Calculated properties

## hexagonal Ta$_{2}$AlC (P6$_{3}$/mmc), Cl at a vacancy trap on the C sublattice, Cl coordinated by 6 Ta and 6 C, vacancy formation energy included, Cl referenced to Cl$_{2}$ gas and removed C to elemental C
PBEsol on rescaled r2SCAN geometries results
remark: not checked against measurements; a site further from the vacancy may bind it more
energy of solution ΔE$_{sol}$ (ZPE not included): 4.99 eV
solution energy including r2SCAN zero-point energy: 5.03 eV

## bilayer of H-MoSTe (S-Mo-Te from the bottom) on H-MoSTe (Te-Mo-S from the bottom) sliding from AbA BcB to AbA CaC stacking, site letters run upward through the stack, cations lowercase and anions uppercase
LDA results
remark: not checked against measurements
in-plane lattice constant held at the single-layer value: 3.292 Å
monolayer 2D elastic constant C11: 120.5 N/m
monolayer 2D elastic constant C12: 24.9 N/m